A neutral interstitial O atom (O_i) in Na3Ba3SbBi2 (P31m) (27-atom cell, μi = μi(pure element)) was studied in HSE (remark: doubtful: it includes the strain energy of another functional's geometry), where its E_form equals -2.12 eV.
Within PET-MAD-S 1.6 (machine-learned potential), a neutral Ir vacancy (site 2 of 2) in TaWIr6 (P4/mmm) (32-atom cell, from the pure elements) is found to have an E_form of 3.10 eV.
A neutral Sn vacancy (V_Sn) in Cs2SnSb2 (C2/c) (30-atom cell, μi = μi(pure element)) was studied in HSE, where its E_form equals 2.43 eV.
A neutral H vacancy (V_H) (12-fold site) in Ca4Mg3H14 (P-62m) (63-atom cell, μi = μi(pure element)) was studied in r²SCAN (remark: doubtful: it includes the strain energy of another functional's geometry), where its E_form equals 1.37 eV.
A neutral Mg-on-Ag antisite defect (Mg_Ag) in Mg8YAg4 (C2/m) (26-atom cell, μi = μi(pure element)) was studied in HSE (remark: doubtful: it includes the strain energy of another functional's geometry), where its E_form equals 0.46 eV.
Within PET-MAD-S 1.6 (machine-learned potential), a neutral Ba vacancy (V_Ba) (site 2 of 2) in Ba4La3YTe8 (R-3m) (32-atom cell, μi = μi(pure element)) is found to have an E_form of 1.57 eV.
Within HSE, a neutral In vacancy (V_In) (site 2 of 2) in CsYIn2Br6 (R3) (30-atom cell, μi = μi(pure element)) (remark: doubtful: it includes the strain energy of another functional's geometry) is found to have an E_form of 0.74 eV.
A neutral native In interstitial (In_i) in Au4In2Sb (P2_1/m) (28-atom cell, μi = μi(pure element)) was studied in r²SCAN, where its E_form equals 0.85 eV.
Within HSE, a neutral Co vacancy (V_Co) (next to 8 Co, 1 Mo and 3 Ta) in Ta2MoCo9 (P-3m1) (36-atom cell, μi = μi(pure element)) (remark: doubtful: it includes the strain energy of another functional's geometry) is found to have an E_form of 1.44 eV.
Within GAM, a neutral Pd-on-Zn antisite (next to 1 Pd, 9 Zn and 2 Zr) in ZrPdZn11 (P-1) (26-atom cell, from the pure elements) (remark: doubtful: it includes the strain energy of another functional's geometry) is found to have an E_form of -0.48 eV.
Within SevenNet-0 (machine-learned potential), a neutral O vacancy (V_O) (site 2 of 2) in K2SnTeO6 (R3) (30-atom cell, μi = μi(pure element)) is found to have an E_form of 2.62 eV.
Within r²SCAN+rVV10, a neutral Se interstitial in Sr2YAgSe4 (P2/m) (32-atom cell, from the pure elements) (remark: doubtful: it includes the strain energy of another functional's geometry) is found to have an E_form of 0.87 eV.
Within HSE, a neutral interstitial O atom (O_i) in Pb4Sn3Te7 (P-1) (28-atom cell, μi = μi(pure element)) (remark: doubtful: it includes the strain energy of another functional's geometry) is found to have an E_form of 0.11 eV.
A neutral Al vacancy (V_Al) in CaAlB3O7 (Cmme) (48-atom cell, μi = μi(pure element)) was studied in BEEF-vdW (remark: doubtful: it includes the strain energy of another functional's geometry), where its E_form equals 11.51 eV.
Within TM, a neutral In vacancy (site 3 of 4) in CaLa2In9 (P4/mmm) (24-atom cell, from the pure elements) (remark: doubtful: it includes the strain energy of another functional's geometry) is found to have an E_form of 1.58 eV.
A neutral Mo-on-W antisite (site 2 of 4) in W4MoS7Se3 (Cm) (30-atom cell, from the pure elements) was studied in GGA-PBEsol (remark: doubtful: it includes the strain energy of another functional's geometry), where its E_form equals -0.23 eV.
A neutral Cu vacancy (V_Cu) in CaCuF6 (R-3) (32-atom cell, μi = μi(pure element)) was studied in r²SCAN+D3(BJ) (remark: doubtful: it includes the strain energy of another functional's geometry), where its E_form equals 8.88 eV.
A neutral La vacancy in La2Y3ScTe6 (P-1) (36-atom cell, from the pure elements) was studied in HSE (remark: doubtful: it includes the strain energy of another functional's geometry), where its E_form equals 0.98 eV.
Within MACE-MPA-0 (machine-learned potential), a neutral N vacancy (Vac_N) (next to 2 Ti and 4 Zr) in Zr2Ti2VN5 (I4mm) (50-atom cell, μi = μi(pure element)) is found to have an E_form of 2.65 eV.
A neutral native Hg interstitial (Hg_i) in CsHgAlF6 (P312) (27-atom cell, μi = μi(pure element)) was studied in HSE (remark: doubtful: it includes the strain energy of another functional's geometry), where its E_form equals 0.70 eV.
A neutral Zr vacancy (V_Zr) (site 1 of 3) in Zr5Ag (P4/mmm) (Ag-rich environment, 24 atoms per supercell) was studied in r²SCAN+rVV10, where its E_form equals 2.38 eV.
A neutral Ni vacancy (V_Ni) (site 2 of 4) in IrNi2CuAl4 (Pmm2) (32-atom cell, μi = μi(pure element)) was studied in BEEF-vdW (remark: doubtful: it includes the strain energy of another functional's geometry), where its E_form equals 1.05 eV.
A neutral Ti-on-Sb antisite defect (Ti_Sb) (next to 6 Ti) in ZrTi3Sb2P2 (P3m1) (32-atom cell, μi = μi(pure element)) was studied in GGA-PBEsol, where its E_form equals 3.65 eV.
A neutral Sn vacancy (V_Sn) (site 5 of 5) in Au6AgSn5 (Pm) (24-atom cell, μi = μi(pure element)) was studied in MS-B86bl (remark: doubtful: it includes the strain energy of another functional's geometry), where its E_form equals 1.53 eV.
A neutral O interstitial in Sc2ZrGa9 (P4/mmm) (24-atom cell, from the pure elements) was studied in GGA-PBEsol, where its E_form equals -1.78 eV.
Within HSE, a neutral Fe vacancy (V_Fe) (next to 2 Co, 2 Fe, 6 Ni and 2 Pt) in Fe3CoPtNi3 (Fmmm) (32-atom cell, μi = μi(pure element)) (remark: doubtful: it includes the strain energy of another functional's geometry) is found to have an E_form of 1.50 eV.
Within GGA-PBEsol, a neutral Ti vacancy in TiCoAl5 (P4/mmm) (28-atom cell, from the pure elements) is found to have an E_form of 1.63 eV.
Within HSE, a neutral Ba vacancy (V_Ba) in BaSrSiO4 (P2_1/m) (28-atom cell, μi = μi(pure element)) (remark: doubtful: it includes the strain energy of another functional's geometry) is found to have an E_form of 10.03 eV.
A neutral Ge-on-B antisite defect (Ge_B) in Nb2BGe (P6_3/mmc) (32-atom cell, μi = μi(pure element)) was studied in WC (remark: doubtful: it includes the strain energy of another functional's geometry), where its E_form equals 2.21 eV.
Within r²SCAN, a neutral Y vacancy (V_Y) (site 2 of 2) in Y2SiMoO8 (C2) (24-atom cell, μi = μi(pure element)) is found to have an E_form of 14.80 eV.
Within GGA-PBEsol, a neutral Mo vacancy (V_Mo) in Ta3Mo (P4/nmm) (Ta-rich environment, 32 atoms per supercell) is found to have an E_form of 2.70 eV.
A neutral Sr vacancy (V_Sr) in Sr3MgY3S8 (R-3m) (30-atom cell, μi = μi(pure element)) was studied in HSE (remark: doubtful: it includes the strain energy of another functional's geometry), where its E_form equals 1.90 eV.